r2SCAN with HSE06 band edges run on CaMgSi2O6 in C2/c, F on O's site, site 8f at 0.13 0.1 0.69 finished: charge-state transition level (+/-) referenced to the VBM = 5.05 eV, charge-state transition level (+/-) under the CBM = 1.45 eV